Simulation summary

| Crystal | Case | Theory | Remark | lg(r$_{net}$ / s⁻¹) per site, competing pathways excluded, T = 150 °C | lg(r$_{net}$ / s⁻¹) per site, competing pathways excluded, T = 250 °C | lg(r$_{net}$ / s⁻¹) per site, competing pathways excluded, T = 350 °C |
|---|---|---|---|---|---|---|
| a-HfO$_{2}$ (6.7 OH/nm²) | reaction [C6H5O3P]H* + Hf(NMe2)4 → [C6H5O3P]Hf(NMe2)3* + HNMe2 (Hf(NMe2)4 = tetrakis(dimethylamido)hafnium) at a full inhibitor layer of phenylphosphonic acid (bound by PhPO3H2 + OH* → PC6H5O3* + H* + H2O; 3.3 per nm²), less one molecule per cell,, 10 Pa gas pressure, 1.19 nm² cell | transition-state theory on HSE06-D3(BJ)//r²SCAN+rVV10 | not checked against measurements; an upper limit; one patch of a glass that a learned potential made; the reference layer relaxed to a lower form; with estimated vibrations | 4.1 | 4.1 | 4.0 |